| Crystal | System | Theory | Remark | Result |
|---|---|---|---|---|
| slab model of the tetragonal ZrO2 (001) surface (P42/nmc, free-standing, 6 cation layers) | indexed on a 3.6 × 3.6 × 5.2 Å cell, with 1 × (O replaced by 2 Cl) on each face per 26 Å² cell | PBEsol on r2SCAN+rVV10 geometries | not checked against measurements; it may have no barrier to the lower form; only metastable | surface formation energy (mean of both faces, relative to the crystal and free HCl and H2O at 0 K) 1.1 J/m²; excess energy over the bulk monoclinic (P21/c) polymorph and free HCl and H2O molecules at 0 K 374.3 meV per cation; oxygen-to-chlorine substitution energy of the bare film per O replaced by 2 Cl (reactant HCl, byproduct H2O, negative if favorable) -0.410 eV; absolute electrostatic potential energy difference between the vacuum regions on either side of the slab 0.00 eV |
| freestanding HfO2 membrane with (100) faces and 6 cation layers, derived from the centrosymmetric Pbcn polymorph | indexed on a 4.9 × 5.7 × 5.2 Å cell, with 1 H2O taken up on each face per 30 Å² cell | LDA on r2SCAN+rVV10 geometries | the same calculation in r2SCAN+rVV10 missed its lab check | surface formation energy (mean of both faces, relative to the crystal and free H2O at 0 K) 0.8 J/m²; adsorption energy per H2O relative to the bare film (negative if favorable) -2.379 eV |